Simulation summary

According to DFT-r2SCAN, tetragonal ZrHfPb2O6 [#123] has a mean atomic volume of 14.3 Å³ per atom. According to HSE06+SOC, cubic ZnF2 [#225] has a calculated lowest direct band-gap energy E_dir of 6.535 eV. When ZnF2 (P42/mnm) is measured, the band gap is 7.0 eV. According to PBE+U, Rb3Fe2O4 [Fdd2] has an a of 6.249 Å, a b-axis length of 11.91 Å and a length of lattice vector c of 17.75 Å. At the SevenNet-l3i5 (machine-learned potential) level, trigonal Sr2BaO3 [#164] shows a Hill-averaged shear modulus GH of 46.41 GPa, an aggregate Young's modulus Y (VRH) of 116.2 GPa, a C11 of 136.8 GPa, a C12 of 46.74 GPa, a C13 of 47.96 GPa and a C33 of 143.5 GPa.